Simulation summary

Calculations on the reaction Ru(C2H5)Cp(CO)2* → Ru(CH3CH)Cp(CO)2* + H* on Ru(10-15) precovered with 4.1 C2H5 per nm² (1.69 nm² cell) with harmonic transition-state theory on optB88-vdW//rev-vdW-DF2 (remark: the same calculation in rev-vdW-DF2 missed its lab check on clean surfaces' barriers; any barrier to entering the layer is left out; may be too fast, as any rise to the separated fragments isn't counted) yield a log10 of the reactive uptake coefficient at 300 °C, excluding site blocking by the layer of 0.0.